When Rh2ZrY2 (space group Immm) is calculated with DFT-r2SCAN, the imaginary dielectric function ε2 (interband only) at 0.5 eV is 64, the imaginary dielectric function ε2 (interband only) at 0.75 eV is 65, the imaginary dielectric function ε2 (interband only) at 1 eV is 43, the imaginary dielectric function ε2 (interband only) at 1.25 eV is 30, the imaginary dielectric function ε2 (interband only) at 1.5 eV is 25 and the imaginary dielectric function ε2 (interband only) at 2 eV is 21. When Rh2RuTa3 (space group P4/mmm) is calculated with DFT-r2SCAN, the imaginary dielectric function ε2 (interband only) at 3 eV is 24 and the imaginary dielectric function ε2 (interband only) at 5 eV is 12. We ran DFT-r2SCAN on TiPd12Cu3 (space group P4/mmm) and found that its imaginary dielectric function ε2 (interband only) at 3 eV is 14 and its imaginary dielectric function ε2 (interband only) at 5 eV is 5.6. When AlCr5V4 (space group P4/mmm) is calculated with DFT-r2SCAN, the imaginary dielectric function ε2 (interband only) at 0.5 eV is 56, the imaginary dielectric function ε2 (interband only) at 0.75 eV is 28, the imaginary dielectric function ε2 (interband only) at 1 eV is 13, the imaginary dielectric function ε2 (interband only) at 1.25 eV is 10, the imaginary dielectric function ε2 (interband only) at 1.5 eV is 15 and the imaginary dielectric function ε2 (interband only) at 2 eV is 20. When Mo8Ta3 (space group C2/m) is calculated with DFT-r2SCAN, the imaginary dielectric function ε2 (interband only) at 3 eV is 23 and the imaginary dielectric function ε2 (interband only) at 5 eV is 21. When Cr2InS4 (space group Fd-3m) is calculated with DFT-r2SCAN, the imaginary dielectric function ε2 (interband only) at 0.5 eV is 24, the imaginary dielectric function ε2 (interband only) at 0.75 eV is 17, the imaginary dielectric function ε2 (interband only) at 1 eV is 4.1, the imaginary dielectric function ε2 (interband only) at 1.25 eV is 1.1, the imaginary dielectric function ε2 (interband only) at 1.5 eV is 0.64 and the imaginary dielectric function ε2 (interband only) at 2 eV is 2.4. When BiZn4Au3Sr2 (space group P-4m2) is calculated with DFT-r2SCAN, the imaginary dielectric function ε2 (interband only) at 3 eV is 8.1 and the imaginary dielectric function ε2 (interband only) at 5 eV is 5.5. We ran r2SCAN+rVV10 on Ga2La6ON (space group Fm-3m) and found that its imaginary dielectric function ε2 (interband only) at 0.5 eV is 12, its imaginary dielectric function ε2 (interband only) at 0.75 eV is 26, its imaginary dielectric function ε2 (interband only) at 1 eV is 28, its imaginary dielectric function ε2 (interband only) at 1.25 eV is 26, its imaginary dielectric function ε2 (interband only) at 1.5 eV is 37 and its imaginary dielectric function ε2 (interband only) at 2 eV is 18. We ran DFT-r2SCAN on Ga8Ag2Mg (space group C2/m) and found that its imaginary dielectric function ε2 (interband only) at 3 eV is 14 and its imaginary dielectric function ε2 (interband only) at 5 eV is 3.3. When La4NSeS2 (space group P2/m) is calculated with DFT-r2SCAN, the imaginary dielectric function ε2 (interband only) at 0.5 eV is 49, the imaginary dielectric function ε2 (interband only) at 0.75 eV is 45, the imaginary dielectric function ε2 (interband only) at 1 eV is 18, the imaginary dielectric function ε2 (interband only) at 1.25 eV is 8.7, the imaginary dielectric function ε2 (interband only) at 1.5 eV is 4.5 and the imaginary dielectric function ε2 (interband only) at 2 eV is 1.8. We ran DFT-r2SCAN on IrPtZn2 (space group P4/mmm) and found that its imaginary dielectric function ε2 (interband only) at 0.5 eV is 35, its imaginary dielectric function ε2 (interband only) at 0.75 eV is 31, its imaginary dielectric function ε2 (interband only) at 1 eV is 26, its imaginary dielectric function ε2 (interband only) at 1.25 eV is 24, its imaginary dielectric function ε2 (interband only) at 1.5 eV is 26 and its imaginary dielectric function ε2 (interband only) at 2 eV is 18. We ran DFT-r2SCAN on Sc6IrAg5 (space group Cmmm) and found that its imaginary dielectric function ε2 (interband only) at 3 eV is 8.5 and its imaginary dielectric function ε2 (interband only) at 5 eV is 6.7. We ran DFT-r2SCAN on Cu2Sn (space group P4/nmm) and found that its imaginary dielectric function ε2 (interband only) at 3 eV is 11 and its imaginary dielectric function ε2 (interband only) at 5 eV is 6.7. We ran DFT-r2SCAN on GaCd2AgO4 (space group I-42m) and found that its imaginary dielectric function ε2 (interband only) at 3 eV is 1.6 and its imaginary dielectric function ε2 (interband only) at 5 eV is 1.9. When Ga5AuCa6 (space group Cmmm) is calculated with DFT-r2SCAN, the imaginary dielectric function ε2 (interband only) at 3 eV is 7.0 and the imaginary dielectric function ε2 (interband only) at 5 eV is 4.3. We ran DFT-r2SCAN on AgPt3 (space group R-3m) and found that its imaginary dielectric function ε2 (interband only) at 3 eV is 11 and its imaginary dielectric function ε2 (interband only) at 5 eV is 4.7.